## hexagonal GaN, iron–arsenic defect pair (Fe<sub>Ga</sub>–As<sub>N</sub>), in its lowest form at each charge
HSE06 results
remark: not checked against measurements
transition level above valence band (+1/0): 1.18 eV
pressure coefficient of the transition level's height above the valence band (+1/0): 9 meV/GPa
pressure coefficient of the transition level's depth below the conduction band (+1/0): 29 meV/GPa

## baddeleyite-type HfO<sub>2</sub>, iridium substitutional on hafnium (Ir<sub>Hf</sub>)
r²SCAN with HSE06 band edges results
remark: spin-orbit coupling matters here, and is left out; less sure for a partly filled d or f shell; an unsure finite-size correction; the host's gap may be too narrow
transition level above valence band (-3/-5): 5.18 eV
transition level below conduction band (-3/-5): 0.50 eV

## bixbyite In<sub>2</sub>O<sub>3</sub> [Ia-3, no. 206], silver substitutional on indium (Ag<sub>In</sub>), on the In site with 6 O neighbours at a mean 2.19 Å, net spin 0 μB at charge 0 and 1 μB at charge -1
r2SCAN results
remark: this method missed its lab check
transition level above valence band (0/-1): 1.46 eV
transition level below conduction band (0/-1): 0.21 eV

## MgO [Fm-3m, no. 225], gallium substitutional on magnesium (Ga<sub>Mg</sub>), net spin 0 μB at charge +1 and 1 μB at charge 0
HSE06 results
remark: one charge is never the lowest (negative U)
transition level above valence band (+1/0): 5.92 eV
transition level below conduction band (+1/0): 0.62 eV

## diamond cubic Si [Fd-3m], Al on Si's site next to interstitial C, net spin 1 μB at charge 0 and 0 μB at charge -1, in a metastable form at charge 0
DD-r²SCAN results
transition level above valence band (0/-1): 0.65 eV
transition level below conduction band (0/-1): 0.49 eV

## GaInO<sub>4</sub>Zn [P2/m, no. 10], vacancy–gallium defect pair (V<sub>Zn</sub>–Ga<sub>Zn</sub>), with its cations ordered, net spin 1 μB at charge +2 and 0 μB at charge +1
HSE06 results
remark: one charge is never the lowest (negative U)
transition level above valence band (+2/+1): 1.04 eV
transition level below conduction band (+2/+1): 1.98 eV

## α-Al2O3 [R-3c], Si on Al's site next to interstitial H, net spin 1 μB at charge +1 and 0 μB at charge 0, in a metastable form at charge 0
DD-r²SCAN results
remark: one charge is never the lowest (negative U)
transition level above valence band (+1/0): 5.64 eV
transition level below conduction band (+1/0): 4.51 eV

## C [Fd-3m, no. 227], tungsten on a lattice site (W<sub>C</sub>), net spin 1 μB at charge +1 and 2 μB at charge 0
DD-r²SCAN results
transition level above valence band (+1/0): 1.28 eV
transition level below conduction band (+1/0): 4.31 eV